Calculated properties

compound	symmetry	case	method	remark	result
reaction Ru(C2H5)Cp(CO)2(g) + 2 CH3CH(CH3)OH(g) → Ru(s) + 2 CH3C(CH2)OH(g) + 7/2 C2H4(g) + 2 CO(g)	-	-	RPBE//rev-vdW-DF2	this method missed its lab check, putting depositions too far uphill	electronic energy of reaction 4.08 eV; ΔrG at 200 °C, pi = 1 bar for every gas 0.27 eV; ΔrG at 300 °C, pi = 1 bar for every gas -0.44 eV; ΔrG at 400 °C, pi = 1 bar for every gas -1.14 eV
Pt₅AgP	P4/mmm	structure optimized with r2SCAN	PBEsol + Boltzmann transport with a constant mean free path	the same calculation in r2SCAN missed its lab check; the lattice has imaginary phonons at 295 K in one or more functionals; the mean Hall coefficient's sign depends on the scattering that is assumed	ordinary Hall coefficient for B ∥ a and ωcτ ≪ 1 at 295 K (RH < 0 for electrons) 1.41 ×10⁻¹⁰ m³/C; ordinary weak-field Hall coefficient at 295 K with the field along the c axis (negative for electron-like carriers) 0.981 ×10⁻¹⁰ m³/C; ordinary Hall effect (OHE) coefficient averaged over orientations at 295 K (weak field, negative for electrons) 1.27 ×10⁻¹⁰ m³/C
the gas-phase reaction Cu(Me-amd) → CuH + CH3NC(CH3)NCH2	-	Me-amd: N,N'-dimethylacetamidinate	rev-vdW-DF2//PBE0-D3(BJ)	not checked against measurements	ΔrH(298 K) 137.8 kJ/mol
Cu (111), bare	-	reaction Hf(NMe2)4 → C8H23HfN4* + H* (by C-H scission; Hf(NMe2)4 = tetrakis(dimethylamido)hafnium) at a full inhibitor layer of acetylacetone (enol) (bound by Hacac → C5H7O2* + ½ H2; 2.7 per nm²), less one molecule per cell,, supercell area of 1.48 nm²	rev-vdW-DF2//r²SCAN+rVV10	not checked against measurements; no path to this product was searched; the inhibitors move aside, over an unknown barrier	reaction energy before product desorption, relative to the separated reactants -0.13 eV
Sr and Ge co-doped wurtzite AlN (4.17% and 4.17% of cation sites, respectively)	-	zero external stress, random alloy modelled by one Al₄₄Sr₂Ge₂N₄₈ SQS	r²SCAN+rVV10	-	mean Born effective charge of N, ⊥ c -2.56 e; mean BEC of N along c -2.70 e
gas-phase reaction RuCp2 + SiF(OSiH3)3 → RuCpF + Si(OSiH3)3(cyclo[CHCHCHCHCH])	-	second reactant: a molecular model of a fluoride; surface modeled: silica	ωB97M-V//ωB97X-D3(BJ)	not checked against measurements	ΔrH(298 K) 372.8 kJ/mol; ΔG of reaction at 100 °C and 1 bar 355.2 kJ/mol; ΔG of reaction at 200 °C and 1 bar 350.7 kJ/mol; ΔG of reaction at 300 °C and 1 bar 346.2 kJ/mol; ΔG of reaction at 400 °C and 1 bar 341.7 kJ/mol
amorphous ternary oxide containing indium and gallium in a mole ratio of 3 to 1	-	O atom (of a hydroxyl; neighbours In at 2.15 Å (which has 6 O), In at 2.27 Å (5 O); H at 0.967 Å; 0.97 Å from the defect) at interstitial H (charge -1; as a hydroxyl; nearest metals In at 2.5 Å, In at 2.7 Å, In at 2.7 Å, In at 2.7 Å and In at 2.8 Å)	LAK ΔSCF on r²SCAN geometries	a learned potential made the glass; it may ionize in a larger cell; metals trap two of the electrons, and in HSE06 such forms are almost never as stable as charge +1; without the cell's charged background, about 0.2 eV higher per unit of positive charge	O 1s binding energy relative to the average for oxygen in the defect-free film 0.67 eV
Hf₀.₅Zr₀.₅O₂ (Pca2₁)	-	ε = +2% (biaxial), (111) film, Hf₁₆Zr₁₆O₆₄ SQS supercell, uniform P reversal, oxygen moving across the cation planes via a Pbcm structure	PBEsol	not checked against measurements	ΔEsw (switching barrier) 167.9 meV per formula unit; c-axis spontaneous polarization, half the polarization change on switching 70.4 μC/cm2
O vacancy near the amorphous HfO₂/amorphous InGa₃Zn₂O₈ interface	-	0.2 Å into the amorphous HfO2 from interface 1, total charge +1, reaction: H in the O vacancy → the vacancy + H on a nearby anion	r²SCAN + harmonic transition-state theory	one path at one site in one model; only H's modes are counted; no tunnelling; not checked against measurements	deuterium kinetic isotope effect (kH/kD) on the forward rate constant at 125 °C 1.9; deuterium kinetic isotope effect (kH/kD) on the forward rate constant at 400 °C 1.6; reverse H/D kinetic isotope effect at 125 °C 5.6; reverse H/D kinetic isotope effect at 400 °C 2.9
m-ZrO₂	-	Te dopant on an O site, ground-state configuration in each charge state	HSE06	not checked against measurements	Ω_rel at q = 0 12.9 Å³; formation energy sensitivity to equibiaxial tensile strain in the (001) plane for the defect with charge 0, ∂E_form/∂ε -472 meV/%; strain coefficient of the formation energy for uniaxial stress along [100], tension positive, charge state q = 0 -69 meV/%
Al	Fm3̄m	Si-O pair (Si on Al's site and interstitial O), 108 atoms in the defect-free supercell	r²SCAN	not checked against measurements; may not be converged with the k-mesh	binding energy of the lowest-energy configuration found (positive = attractive) 0.041 eV
clean Si(111)-2×2 adatom surface	-	reaction SnH4(g) → SnH3* + H* (dissociative adsorption; SnH3 goes to the Si adatom and H to the Si rest atom) at an adatom and the nearest rest atom (bare Si and bare Si), surface supercell of 1.54 nm²	transition-state theory on RPBE//r²SCAN+rVV10	r2SCAN+rVV10 missed its lab check on barriers; a barrierless path may exist; a lower path may exist	common logarithm of the barrier-crossing frequency per free site, in s⁻¹, from the gas at 1 Torr and 400 °C 0.7; common logarithm of the barrier-crossing frequency per free site, in s⁻¹, from the gas at 1 Torr and 600 °C 1.1; common logarithm of the barrier-crossing frequency per free site, in s⁻¹, from the gas at 1 Torr and 800 °C 1.4; common logarithm of the barrier-crossing frequency per free site, in s⁻¹, from the gas at 1 Torr and 1000 °C 1.7
transition state of the gas-phase abstraction Ru(cymene)(chd) + H → Ru(cyclo[C(C(CH3)2)CHCHC(CH3)CHCH])(chd) + H2	-	doublet path; chd: 1,3-cyclohexadiene, cymene: p-cymene	ωB97X-D3(BJ)	-	magnitude of the imaginary vibrational frequency 1257 cm^-1; total Hirshfeld charge of the reactant 1 fragment 0.03 e; total spin population on the atoms of the first reactant 0.54
amorphous ternary oxide containing gallium and zinc in a mole ratio of 1 to 2	-	O atom (bonded to 2 Ga and 1 Zn; 3.80 Å from the defect) at an O vacancy (charge +2; the missing O was bonded to 1 Ga and 2 Zn; nearest metals Zn at 2.5 Å, Zn at 2.5 Å, Ga at 2.9 Å, Ga at 3.1 Å and Ga at 3.4 Å)	r²SCAN	not checked against measurements; a learned potential made the glass; includes a lasting rearrangement of the glass; without the cell's charged background, about 0.2 eV higher per unit of positive charge; with the core hole its sign may differ	O 1s binding energy shift in the initial-state approximation, relative to the O mean in the pristine film 0.29 eV; change in the atom's initial-state O 1s binding energy on introducing the defect -0.09 eV
H-transfer step from adsorbed SiH₂ to the Ir(211) surface, SiH₂* → SiH* + H*	-	-	RPBE//rev-vdW-DF2	the saddle is mainly another motion than the bond's breaking	intrinsic activation energy of the surface step, from the adsorbed reactant 0.14 eV
a-HfO₂ with a surface OH coverage of 6.7 per nm²	-	reaction [CH3O3S]* + HfCp(NMe2)3 → NMe2* + [CH3O3S]Hf(C5H5)(NMe2)2* (HfCp(NMe2)3 = (cyclopentadienyl)tris(dimethylamido)hafnium) at a full inhibitor layer of methanesulfonic acid (bound by MeSO3H + OH* → CH3SO3* + H2O; 4.2 per nm²), 10 Pa gas pressure, 1.19 nm² cell	transition-state theory on HSE06-D3(BJ)//r²SCAN+rVV10	not checked against measurements; from a constrained structure, not a true saddle; one patch of a glass that a learned potential made; with estimated vibrations	activation energy of the reaction from the adsorbed state, from the local Arrhenius slope at 250 °C 1.98 eV; log10 of the first-order rate constant for reaction of the adsorbed species, in s⁻¹, at 250 °C -11.0; log10(r_fwd / s⁻¹) per site at 250 °C, reverse reaction neglected -18.7